First-principles data

ordered Ga<sub>0.75</sub>Al<sub>0.25</sub>As in P3m1, (11-20)-oriented surface, 4.1 Å film / PBEsol / E<sub>vac</sub> − E<sub>VBM</sub> 5.49 eV